When GdCo3Pt2 (P6/mmm, hexagonal) is calculated with MACE-MPA-0 (machine-learned potential), the volume per atom is 16.0 A^3/atom.